| compound | symmetry | theory | colour CIELAB (L*) | colour CIELAB (a*) | colour CIELAB (b*) | colour CIELAB (C*) |
|---|---|---|---|---|---|---|
| Ba2Pt4Ga3Sb | P-4m2 | DFT-r2SCAN | 83 | -4 | 13 | 14 |
| Cu3Au2Ge | Cmmm | DFT-r2SCAN | 85 | 0.00 | 5 | 5 |
| YCoC2 | Cmcm | DFT-r2SCAN | 76 | -3 | 2 | 3 |
| Sc8CSe3S3 | R-3m | DFT-r2SCAN | 67 | 4 | 22 | 23 |
| Pd4Cu3In | I4/mmm | DFT-r2SCAN | 82 | 0.00 | 4 | 4 |
| Sc4Cu3In | R-3m | DFT-r2SCAN | 69 | 3 | -2 | 4 |
| LaRhAsO | P4/nmm | DFT-r2SCAN | 69 | -5 | 4 | 6 |
| Bi2AuO5 | P4/ncc | DFT-r2SCAN | 53 | 1 | 0.00 | 1 |
| HfRhZnAl | F-43m | DFT-r2SCAN | 71 | 6 | -3 | 7 |
| CaHfRh2 | P4/mmm | DFT-r2SCAN | 74 | -1 | 14 | 14 |
| trirutile LiV2F6 | - | r2SCAN+U | 20 | -1 | -5 | 5 |
| La2NiIn | P4/mmm | DFT-r2SCAN | 82 | -3 | 7 | 7 |
| TiVB4 | P6/mmm | DFT-r2SCAN | 77 | -1 | 1 | 1 |
| TaVRh | Amm2 | DFT-r2SCAN | 82 | 0.00 | 1 | 1 |
| CaZr2Rh3 | P4/mmm | DFT-r2SCAN | 69 | 3 | 1 | 4 |
| Zr6CoSn2 | P-62m | DFT-r2SCAN | 75 | 2 | 4 | 4 |